Simulation summary

| Formula | Space group | Theory | Bulk modulus [GPa] |
|---|---|---|---|
| RhSn2 | Fddd | PET-MAD-S 1.6 (machine-learned potential) | 89 |